At the PET-MAD-S 1.6+D3(BJ) (machine-learned potential) level, Cd₅MgSe₃Te₃ [P3m1] shows an atomic volume of 31.1 Å3/atom.
According to PET-OMat-S (machine-learned potential), CrTiTaC₃ [Imm2] has an atomic volume of 10.2 Å3/atom.
At the HISS+SOC level, Re₃Si₄ [I4/mmm] (at 4 GPa) shows an atomic volume of 12.6 Å3/atom.
According to DFT (PBEsol), AgGa2AsSe2 [I-4m2] has an atomic volume of 23.8 Å3/atom.